formula & space group & system & method & remark & result \\
\hline
SiN2 & Pa-3 & +1.2% uniaxial strain along [001] & HSE06 & - & calculated minimum direct band gap 7.339 eV; ΔE vs. the undeformed cell 2.273 meV/atom; σ (uniaxial, tension positive) 8.700 GPa \\
Cd$_5$Be$_3$S$_7$Te & Cm, no. 8 & -3% uniaxial strain along [010], other dimensions held & HSE06 & - & calculated minimum direct band gap 2.250 eV; ΔE vs. the undeformed cell 6.702 meV/atom; σ (uniaxial, tension positive) -3.087 GPa \\
CaLa$_2$TiO$_6$ & R$\bar{3}$, no. 148 & - & DD-r²SCANH & - & calculated minimum direct band gap 5.634 eV; median optical transition energy 10.17 eV \\
ScGeIO$_6$ & P312, no. 149 & - & HSE06 & doubtful: the cell's symmetry or starting geometry may have kept it from a lower structure & calculated minimum direct band gap 2.428 eV; median optical transition energy 8.089 eV \\